When the reaction TiCl4(g) + 7/3 Al(CH3)3(g) + 7/2 H2(g) → TiAl(s) + 4/3 AlCl3(g) + 7 CH4(g) is calculated with ωB97M-V with measured sublimation enthalpies and rev-vdW-DF2's formation energy of the solid (remark: this method missed its lab check), the reaction enthalpy at 298 K is -5.23 eV.
We ran ωB97M(2) with measured sublimation enthalpies and rev-vdW-DF2's formation energy of the solid on the reaction Ir(acac)3(g) + Al(CH3)3(g) → IrAl(s) + 6 C2H4(g) + 6 CO(g) + 3 H2(g) (acac: acetylacetonate) (remark: the same calculation in ωB97M-V missed its lab check) and found that its reaction enthalpy at 298 K is 7.11 eV.
We ran ωB97M-V with measured sublimation enthalpies and rev-vdW-DF2's formation energy of the solid on the reaction 2 IrCp(CO)2(g) + 11 AlH3(N(CH3)3)(g) → Ir2Al9(s) + 2 AlCp(g) + 11 N(CH3)3(g) + 4 CO(g) + 33/2 H2(g) (remark: this method missed its lab check) and found that its reaction enthalpy at 298 K is -1.21 eV.
When the reaction Ru(acac)3(g) + 3 chd(g) → Ru(s) + 9/2 cyclo[CH2CH2CH2CH2CHCH](g) + 6 CO(g) (acac: acetylacetonate, chd: 1,3-cyclohexadiene) is calculated with ωB97M(2) with measured sublimation enthalpies (remark: the same calculation in ωB97M-V missed its lab check), the reaction enthalpy at 298 K is 0.54 eV.
We ran ωB97M(2) with measured sublimation enthalpies and rev-vdW-DF2's formation energy of the solid on the reaction Ru(Me-amd)2(CO)2(g) + 2 SiH3Cl(g) → RuSi(s) + 2 CH3NCCH2(g) + SiCl2(g) + 2 HCN(g) + 2 CO(g) + 6 H2(g) (Me-amd: N,N'-dimethylacetamidinate) (remark: the same calculation in ωB97M-V missed its lab check) and found that its reaction enthalpy at 298 K is 7.61 eV.
When the reaction RhCp(CO)2(g) + 5 (CH3)2NNH2(g) → Rh(s) + 5 CH3NCH2(g) + 5 HCN(g) + 2 CO(g) + 15/2 H2(g) is calculated with ωB97M-V with measured sublimation enthalpies (remark: this method missed its lab check), the reaction enthalpy at 298 K is 6.60 eV.
We ran ωB97M-V with measured sublimation enthalpies on the reaction CoCl2(g) + CH3OH(g) → Co(s) + HCHO(g) + 2 HCl(g) (remark: this method missed its lab check) and found that its reaction enthalpy at 298 K is 0.05 eV.
We ran ωB97M-V with measured sublimation enthalpies and rev-vdW-DF2's formation energy of the solid on TiBr4(g) + 3/2 Si2H6(g) → TiSi(s) + 2 SiBr2(g) + 9/2 H2(g) (remark: this method missed its lab check) and found that its reaction enthalpy at 298 K is 1.44 eV.
We ran ωB97M(2) with measured sublimation enthalpies and rev-vdW-DF2's formation energy of the solid on the reaction Ni(tmeda)Cl2(g) + 2 SiH3CH3(g) → NiSi2(s) + tmeda(g) + C2H2(g) + 4 H2(g) + 2 HCl(g) (tmeda: tetramethylethylenediamine) (remark: the same calculation in ωB97M-V missed its lab check) and found that its reaction enthalpy at 298 K is 3.72 eV.
We ran CCSD(T) with measured sublimation enthalpies and rev-vdW-DF2's formation energy of the solid on the reaction 5 AlH3(N(CH3)3)(g) + TiF4(g) → Al3Ti(s) + 2 AlHF2(g) + 5 N(CH3)3(g) + 13/2 H2(g) and found that its reaction enthalpy at 298 K is -0.61 eV.
We ran ωB97M(2) with measured sublimation enthalpies on the reaction 2 MoOCl3(g) + 4 HI(g) → Mo(s) + MoO2Cl2(g) + 2 I2(g) + 4 HCl(g) (remark: the same calculation in ωB97M-V missed its lab check) and found that its reaction enthalpy at 298 K is -0.02 eV.
We ran ωB97M-V with measured sublimation enthalpies and rev-vdW-DF2's formation energy of the solid on MoSi2 deposition via MoI4(g) + 3 SiH3N(CH3)2(g) → MoSi2(s) + SiI4(g) + 3 HN(CH3)2(g) + 3 H2(g) (remark: this method missed its lab check) and found that its reaction enthalpy at 298 K is -3.54 eV.
When the reaction Ni(tmeda)Cl2(g) + H2(g) → Ni(s) + tmeda(g) + 2 HCl(g) (tmeda: tetramethylethylenediamine) is calculated with ωB97M-V with measured sublimation enthalpies (remark: this method missed its lab check), the reaction enthalpy at 298 K is 1.15 eV.
When the reaction Ir(MeCp)(chd)(g) + 9/2 CH3CH2OH(g) → Ir(s) + 9/2 CH3CHO(g) + 6 C2H4(g) (chd: 1,3-cyclohexadiene) is calculated with ωB97M-V with measured sublimation enthalpies (remark: this method missed its lab check), the reaction enthalpy at 298 K is 4.28 eV.
When the reaction Rh(CH2CHCH2)(CO)2(g) + AlI3(g) + 1/2 H2(g) → RhAl(s) + CH3CHCH2(g) + 2 CO(g) + 3/2 I2(g) is calculated with CCSD(T) with measured sublimation enthalpies and rev-vdW-DF2's formation energy of the solid, the reaction enthalpy at 298 K is 0.95 eV.
We ran ωB97M(2) with measured sublimation enthalpies and rev-vdW-DF2's formation energy of the solid on the reaction Ta(N(CH3)2)5(g) + Si2Cl6(g) + 1/2 H2(g) → TaSi2(s) + 5 HCN(g) + 5 CH4(g) + 6 HCl(g) (remark: the same calculation in ωB97M-V missed its lab check) and found that its reaction enthalpy at 298 K is 8.26 eV.
We ran ωB97M-V with measured sublimation enthalpies and rev-vdW-DF2's formation energy of the solid on the reaction Ni(iPr-dad)2(g) + 25/2 AlH(CH3)2(g) → NiAl(s) + 23/2 AlH2(CH3)(g) + 17/2 CH3CCH(g) + 4 HCN(g) + 12 H2(g) (iPr-dad: 1,4-diisopropyl-1,4-diazabutadiene) (remark: this method missed its lab check) and found that its reaction enthalpy at 298 K is 29.00 eV.
When the reaction 6 Al(C2H5)3(g) + Ru(CO)4(g) → RuAl6(s) + 9 C2H4(g) + 9 C2H6(g) + 4 CO(g) is calculated with ωB97M(2) with measured sublimation enthalpies and rev-vdW-DF2's formation energy of the solid (remark: the same calculation in ωB97M-V missed its lab check), the reaction enthalpy at 298 K is 0.20 eV.
We ran ωB97M(2) with measured sublimation enthalpies and rev-vdW-DF2's formation energy of the solid on the reaction Ni(CH2CHCH2)2(g) + 3 Al(CH3)3(g) → NiAl3(s) + 15/2 C2H2(g) + 11 H2(g) (remark: the same calculation in ωB97M-V missed its lab check) and found that its reaction enthalpy at 298 K is 17.93 eV.
We ran ωB97M-V with measured sublimation enthalpies and rev-vdW-DF2's formation energy of the solid on the reaction TiF4(g) + 3 SiCl4(g) + 6 H2(g) → TiSi2(s) + SiF4(g) + 12 HCl(g) (remark: this method missed its lab check) and found that its reaction enthalpy at 298 K is 7.12 eV.
We ran ωB97M(2) with measured sublimation enthalpies and rev-vdW-DF2's formation energy of the solid on the reaction 3 Rh(C2H4)2Cp(g) + 4 SiH3N(CH3)2(g) → Rh3Si4(s) + 3 CpH(g) + 4 CH3NCH2(g) + 6 C2H4(g) + 13/2 H2(g) (remark: the same calculation in ωB97M-V missed its lab check) and found that its reaction enthalpy at 298 K is 1.43 eV.
When the reaction 2 Ru(EtCp)2(g) + 3 SiH4(g) → Ru2Si3(s) + 8/3 cyclo[C(CHCH3)CHCHCHCH](g) + 8/3 C2H4(g) + 4 CH4(g) is calculated with ωB97M(2) with measured sublimation enthalpies and rev-vdW-DF2's formation energy of the solid (remark: the same calculation in ωB97M-V missed its lab check), the reaction enthalpy at 298 K is -1.44 eV.
When the reaction 5 Al(C2H5)3(g) + TaF5(g) → Ta(s) + 5 Al(C2H5)2F(g) + 5/2 C2H4(g) + 5/2 C2H6(g) is calculated with CCSD(T) with measured sublimation enthalpies, the reaction enthalpy at 298 K is -1.90 eV.
We ran ωB97M-V with measured sublimation enthalpies and rev-vdW-DF2's formation energy of the solid on the reaction Cu(dmap)2(g) + 2 Al(CH3CH(CH2)CH3)3(g) → CuAl2(s) + Hdmap(g) + CH3N(CH3)CH2C(CH3)O(g) + 6 CH3C(CH2)CH3(g) + 3 H2(g) (Hdmap: 1-dimethylamino-2-propanol, dmap: 1-dimethylamino-2-propoxide) (remark: this method missed its lab check) and found that its reaction enthalpy at 298 K is 3.23 eV.
We ran ωB97M(2) with measured sublimation enthalpies and rev-vdW-DF2's formation energy of the solid on the reaction 31 Ni(tmeda)Cl2(g) + 6 Si2Cl6(g) + 49 H2(g) → Ni31Si12(s) + 31 tmeda(g) + 98 HCl(g) (tmeda: tetramethylethylenediamine) (remark: the same calculation in ωB97M-V missed its lab check) and found that its reaction enthalpy at 298 K is 49.27 eV.
We ran CCSD(T) with measured sublimation enthalpies and rev-vdW-DF2's formation energy of the solid on the reaction RuH2(PF3)4(g) + Al(CH3)3(g) + 1/2 H2(g) → RuAl(s) + 4 PF3(g) + 3 CH4(g) and found that its reaction enthalpy at 298 K is -0.70 eV.
We ran ωB97M-V with measured sublimation enthalpies and rev-vdW-DF2's formation energy of the solid on the reaction Co(acac)3(g) + SiCl4(g) + 7/2 H2(g) → CoSi(s) + 6 C2H4(g) + 3 CO2(g) + 4 HCl(g) (acac: acetylacetonate) (remark: this method missed its lab check) and found that its reaction enthalpy at 298 K is 4.88 eV.